First-principles data

- hexagonal Y-Ni-Pd-Al compound YNiPdAl3 in P6_3/mmc: DFT-PBEsol average volume per atom 16.4 Å³/atom
- tetragonal Ba2SbTaO6 in P4/mmm: MACE-MPA-0 (machine-learned potential) average volume per atom 15.6 Å³/atom
- PbBrI in R3m: rev-vdW-DF2 calculated bandgap energy 2.32 eV
- monoclinic ReNbS2Se2 in Cm: rev-vdW-DF2 average volume per atom 19.7 Å³/atom
- trigonal ordered MoS0.75Se1.25 in P3m1, P3m1 ordered phase, 30% dissimilar pairs: DFT (LDA) (remark: doubtful: it includes the strain energy of another functional's geometry) formation energy -0.86 eV per atom
- tetragonal Li3PS4 in I-42m, pressurized to 5 GPa: PET-OMAD-S (machine-learned potential) frequency of the lowest Γ-point optical mode (negative values denote imaginary frequencies) 79.64 cm^-1
- SrCaNb2O6 in I-42m: DFT-PBEsol average volume per atom 12.6 Å³/atom
- trigonal ordered CdS0.5Se0.5 in P3m1, P3m1 ordered phase, 12% dissimilar pairs: PBE+D3(BJ) (remark: doubtful: it includes the strain energy of another functional's geometry) energy relative to the P3m1 ordering with 25% unlike pairs -0.292 meV/atom
- WVO4 in Cmmm, -1% uniaxial strain along [100]: DFT-PBEsol longest V–X distance (X = first-shell neighbor) 1.944 Å, average strain perpendicular to the loading direction 0.274 %
- tetragonal ordered Li0.5Na0.5Br in P4/mmm: PET-OMAD-S (machine-learned potential) average volume per atom 22.8 Å³/atom
- KAg2PS4 in I-42m: GLLB-SC orientationally averaged effective hole mass (harmonic average) 0.608 m_0
- hexagonal diamond Si in P63/mmc, +2.4% uniaxial strain along [1-100], other dimensions held: DFT-PBE strain energy per atom 6.419 meV/atom, uniaxial stress (+ tensile, − compressive) 4.135 GPa
- monoclinic hafnium molybdenum nitride HfMo5N6 in C2/m: DFT-PBEsol DOS within ~0.4 eV of E_F 0.371 states/eV per atom
- Ti3Ta3Al2C4 in P-3m1: DFT-PBEsol frequency of the lowest Γ-point optical mode (negative values denote imaginary frequencies) 59.21 cm^-1
- trigonal Hf-V compound Hf2V in P-3m1, pressurized to 1 GPa: PET-OMAD-S (machine-learned potential) average volume per atom 18.7 Å³/atom
- rhombohedral ZrSi4C3Ge2 in R3m, pressurized to 9 GPa: r2SCAN+rVV10 (remark: doubtful: the cells may differ in a second way, such as a distortion that only some of them made, so their differences needn't come from the stated change) average volume per atom 13.2 Å³/atom
- monoclinic ordered GeS1.25Te0.75 in Cm: DFT-PBEsol DOS within ~0.4 eV of E_F 0.380 states/eV per atom
- trigonal ordered SbTe0.5Se0.5 in P3m1: DFT (LDA) (remark: doubtful: it includes the strain energy of another functional's geometry) formation energy -0.15 eV per atom
- monoclinic hafnium niobium carbide Hf5NbC6 in C2/m, (001)-plane biaxial strain: -2%: MACE-MPA-0 (machine-learned potential) strain energy per atom 19.66 meV/atom, mean in-plane stress (negative in compression) -13.04 GPa
- rhombohedral lanthanum silver oxide LaAgO2 in R-3m, under uniaxial strain of -2% in the [0001] direction: PET-OMAD-S (machine-learned potential) frequency of the lowest Γ-point optical mode (negative values denote imaginary frequencies) 98.21 cm^-1
- tantalum sulfide TaS2, ultrathin sheet, biaxial in-plane strain ε = +0.75%: DFT-PBEsol frequency of the lowest Γ-point optical mode (negative values denote imaginary frequencies) 221.8 cm^-1
- T′-CuLa2O4 in I4/mmm, under uniaxial strain of +3.6% in the [110] direction: DFT-PBEsol strain energy per atom 13.57 meV/atom
- LaCu2In in Fm-3m: DFT-PBEsol calculated bandgap energy 0.00 eV
- monoclinic lanthanum lutetium yttrium oxide LaLuY2O6 in Pm: WC calculated bandgap energy 3.86 eV